Calculated properties

We ran RPBE ΔSCF on r2SCAN+rVV10 geometries on a surface Ru atom (bonded to 6 Al and 4 Ru, and to C and Ru of the adsorbate; 0.1 Å above the adsorbate-free surface's top heavy atom) beside reacted RuCp2 (split into C10H9Ru (on Al and Ru) and H (on Ru)) on bare RuAl(110) surface (surface concentration Γ = 1.00 nm⁻²) (remark: its lab check passed, but had no case like this; its calibration, in a metal, may not carry over; other products may be lower) and found that its core-level Ru 3d5/2 binding energy (from the Fermi level, calibrated to one measured line) is 278.83 eV.
When a surface Ru atom (bonded to O and 9 Ru, and to O of the adsorbate; 1.1 Å below the adsorbate-free surface's top heavy atom; one of 2 alike) beside intact adsorbed O2 on 0.25 ML O(hcp)/Ru(0001)-(2×2) (surface concentration Γ = 0.99 nm⁻²) is calculated with r2SCAN ΔSCF on r2SCAN+rVV10 geometries (remark: at best metastable, as a reacted form is lower), the core-level Ru 3d5/2 binding energy (from the Fermi level, calibrated to one measured line) is 280.25 eV, the core-level Ru 3d5/2 binding-energy shift (relative to the substrate's own line) is 0.26 eV, the initial-state part of the Ru 3d5/2 shift (relative to the substrate's own line) is 0.29 eV and the final-state (screening) part of the Ru 3d5/2 shift (relative to the substrate's own line) is -0.03 eV.